According to DFT-r2SCAN, tetragonal SrCu2Sb2 (I4/mmm, #139) has a plasma frequency anisotropy ωp,mid/ωp,max along the principal axes of 1, a solar absorptance αs (flat surface) of 52 %, a T_vis (daylight, 200 nm thick film) of 0.00 %, a plasmonic quality factor −ε1/ε2 at 555 nm of 0.00, a reflectance at 555 nm of 48 % and an absolute reflectance anisotropy between polarizations at 555 nm of 26 points.
At the r2SCAN+U with independent particles and r2SCAN+U's gap, where absorption reaches 1 per μm level, orthorhombic MgVO3 (Cmcm, #63) shows a threshold energy hν for an absorption coefficient of 1 per micron of 2.64 eV.
According to r2SCAN+rVV10, orthorhombic AgPtAsS2 (Cmc2_1, #36) has a bulk modulus of 107 GPa.
According to DFT-r2SCAN, tetragonal ordered ZnSe0.2S0.8 (I-4m2, #119) has a lattice thermal conductivity κa at 300 K from r2SCAN BTE calculations of 19.69 W m⁻¹ K⁻¹, a lattice thermal cond. κ_latt ∥ b (T = 300 K, r2SCAN, Boltzmann eq.) of 19.69 W m⁻¹ K⁻¹, a c-axis lattice thermal conductivity at 300 K from the Boltzmann transport equation with r2SCAN of 14.83 W m⁻¹ K⁻¹, a r2SCAN BTE mean free path Λ50 at 50% thermal conductivity accumulation at 300 K of 240.1 nm, an isotopically pure average lattice thermal conductivity at 300 K (r2SCAN, BTE) of 18.98 W m⁻¹ K⁻¹ and a Γ_4ph/Γ_total of heat-carrying phonons at 300 K (r2SCAN, BTE) of 15.0 %.
At the r2SCAN+rVV10 level, the (212) facet of tetragonal ZnAl2Si (P4/mmm, #123) shows a surface energy of 0.9 J/m².
At the DFT-r2SCAN level, the (10-10) facet of hexagonal Ba3InRu2O9 (P6_3/mmc, #194) shows an ionization potential of 4.1 eV.
At the DFT-r2SCAN level, the (20-21) facet of hexagonal Fe3InGe2 (P6/mmm, #191) shows a workfunction of 4.3 eV.
According to DFT-HSE06, rhombohedral Mg3TeO6 (R-3, #148) has a theoretical Eg of 5.1 eV.
At the DFT-r2SCAN level, eta-W3Fe3C shows a volume per atom of 12 A^3/atom.
According to r2SCAN+rVV10, Na5Tm4Si4O16F (I-4) has a mass per unit volume of 5.67 g/cc and an energy relative to competing phases of 2 meV atom⁻¹.
At the DFT-r2SCAN level, cubic FeCo (Fd-3m, #227) shows a formation energy from the elements of -0.1 eV atom⁻¹.
According to r2SCAN+U, VSbO5 (C2/c) has a four-phonon scattering fraction for heat-carrying modes at 300 K from the Boltzmann transport equation with r2SCAN+U of 29.0 %.